Calculated properties

Calculations on SiH<sub>2</sub>IF (P2<sub>1</sub>/m, #11) with r2SCAN+D4 yield a theoretical density of 2.91 g cm⁻³ and a formation energy ΔE<sub>cp</sub> relative to the most competing phases of 32 meV atom⁻¹. With r2SCAN meta-GGA, we obtain for NdMnGe<sub>3</sub> (Cm, #8) an average volume per atom of 19.5 Å³/atom. Calculations on Li2MoO4 (I-42m) with DFT (PBE) yield a net magnetization of 0.00 Bohr magnetons per atom. With r2SCAN+rVV10, we obtain for TlAgHgO<sub>2</sub> (C2/c, #15) (ISPIN = 1) a theoretical density of 9.68 g cm⁻³ and an E<sub>coh</sub> of 2.85 eV atom⁻¹. Calculations on Gd<sub>2</sub>(CN<sub>2</sub>)<sub>3</sub> (C2/m, #12) with r2SCAN+rVV10 yield a theoretical density of 5.03 g cm⁻³, a formation energy ΔE<sub>cp</sub> relative to the most competing phases of -241 meV atom⁻¹ and an E<sub>coh</sub> of 6.43 eV atom⁻¹. With r2SCAN+U, we obtain for MnSeO<sub>3</sub> (Pnma, #62) a theoretical density of 4.87 g cm⁻³ and a formation energy ΔE<sub>cp</sub> relative to the most competing phases of 10 meV atom⁻¹. With r2SCAN meta-GGA, we obtain for CoGaS<sub>2</sub>Cl (C222, #21) an E<sub>form</sub> of -0.81 eV atom⁻¹. Calculations on CsIrO<sub>2</sub> (R-3m, #166) with r2SCAN+rVV10 yield a theoretical density of 10.02 g cm⁻³, a formation energy ΔE<sub>cp</sub> relative to the most competing phases of 172 meV atom⁻¹ and an E<sub>coh</sub> of 4.54 eV atom⁻¹. Calculations on BaCaSn (Pnma, #62) with r2SCAN+rVV10 yield an E<sub>form</sub> of -0.84 eV atom⁻¹. Calculations on LiMgGaH<sub>6</sub> (C2, #5) with r2SCAN meta-GGA yield a theoretical density of 1.89 g cm⁻³, a formation energy ΔE<sub>cp</sub> relative to the most competing phases of 35 meV atom⁻¹ and an E<sub>coh</sub> of 2.40 eV atom⁻¹. Calculations on HgZnGeS<sub>4</sub> (I-4, #82) with HSE06 hybrid DFT yield an E<sub>form</sub> of -0.51 eV atom⁻¹. Calculations on Ta<sub>2</sub>CN<sub>2</sub> (P-3m1, #164) (compare: mixture) with LDA against the same mixture yield a LDA energy relative to the mixture of competing phases of 442 meV atom⁻¹. With r2SCAN meta-GGA, we obtain for Mn<sub>4</sub>Fe<sub>3</sub>ZnC<sub>2</sub> (I4/mmm, #139) an average volume per atom of 11.8 Å³/atom. With DFT (HSE06), we obtain for Cr<sub>2</sub>O<sub>3</sub> (R-3c, #167) a HSE06 generalized Kohn–Sham gap underlying the G₀W₀ calculation of 4.55 eV. Calculations on Ba4Cu3ZrO9 (Pm-3n) with r2SCAN meta-GGA yield an E<sub>form</sub> of -2.36 eV atom⁻¹. With r2SCAN meta-GGA, we obtain for GdCoNi3B (Cmmm, no. 65) a theoretical density of 9.10 g cm⁻³, a formation energy ΔE<sub>cp</sub> relative to the most competing phases of 30 meV atom⁻¹, an E<sub>coh</sub> of 5.17 eV atom⁻¹ and a D(E<sub>F</sub>) of 0.62 per eV per atom. Calculations on SrCaMgIn7 (Pmm2) with r2SCAN meta-GGA yield an E<sub>form</sub> of -0.37 eV atom⁻¹. Calculations on Li<sub>2</sub>SrEuP<sub>2</sub> (P-3m1, #164) with r2SCAN meta-GGA yield a bulk modulus B of 49 GPa. With r2SCAN+rVV10, we obtain for KCoBr<sub>3</sub> (R-3c, #167) a largest atomic magnetic moment of 2.51 μB, a J<sub>s</sub> of 0.00 T and an energy advantage of parallel spin alignment over the best alternative arrangement of -121 meV per magnetic atom. Calculations on NaLa6OsI12 (R-3, no. 148) with r2SCAN+rVV10 yield a calculated smallest direct gap of 0.83 eV. With r2SCAN meta-GGA, we obtain for Eu<sub>2</sub>PBr (R-3m, #166) a bulk modulus B of 34 GPa. Calculations on Fe<sub>2</sub>TiO<sub>5</sub> (Cc, #9) (element: Fe) with PBEsol+U+V yield an average linear-response Hubbard U of 6.23 eV, a linear-response inter-site V averaged over the ligands of 1.11 eV and a PBEsol+U+V d-orbital weight at the VBM of 14 %. Calculations on LiCuP<sub>2</sub>N<sub>4</sub> (I-4, #82) with r2SCAN meta-GGA yield an E<sub>form</sub> of -0.62 eV atom⁻¹. Calculations on NaSr<sub>2</sub>Pd<sub>3</sub>Zn<sub>2</sub> (Cmcm, #63) with r2SCAN meta-GGA yield an average volume per atom of 22.4 Å³/atom. With r2SCAN meta-GGA, we obtain for BaBeSiO<sub>4</sub> (P6<sub>3</sub>, #173) a theoretical density of 4.36 g cm⁻³, a formation energy ΔE<sub>cp</sub> relative to the most competing phases of -15 meV atom⁻¹ and an E<sub>coh</sub> of 6.31 eV atom⁻¹. Calculations on Rb<sub>2</sub>CrCl<sub>4</sub> (Cmce, #64) with r2SCAN+rVV10 fit to orders, Monte Carlo yield a T<sub>C</sub> from J<sub>ij</sub> fitted to energies of spin configurations of 209 K. In experiments on it, the Curie temperature is 52.4 K (orthorhombically distorted K2NiF4 type). With r2SCAN meta-GGA, we obtain for HfNi<sub>3</sub>H<sub>4</sub> (P6<sub>3</sub>mc, #186) a theoretical density of 9.35 g cm⁻³, a formation energy ΔE<sub>cp</sub> relative to the most competing phases of 45 meV atom⁻¹, an E<sub>coh</sub> of 3.94 eV atom⁻¹ and a D(E<sub>F</sub>) of 0.12 per eV per atom. Calculations on VO (R-3) (double counting: following, kelvin: 600) with PBEsol+DMFT at 600 K yield a magnetic-ion contribution to the states at the poorer edge of the DMFT gap (0 if there is no gap or a wide band sets it) of 0.0 %. With r2SCAN meta-GGA, we obtain for BaSrCd(CN)<sub>6</sub> (P1, #1) a calculated bandgap of 5.08 eV. Calculations on BaVS3 (Cmc21) with HSE06 hybrid DFT yield a calculated bandgap of 1.39 eV. With r2SCAN meta-GGA, we obtain for GdCmO<sub>3</sub> (P-3m1, #164) a largest atomic magnetic moment of 6.84 μB, a J<sub>s</sub> of 0.00 T and an energy advantage of parallel spin alignment over the best alternative arrangement of -17 meV per magnetic atom. Calculations on Li<sub>2</sub>MgSnSe<sub>4</sub> (I-42m, #121) with HSE06 hybrid DFT yield a calculated bandgap of 2.52 eV. Experiment gives Li2MgSnSe4 (orthorhombic) a band gap of 2.62 eV.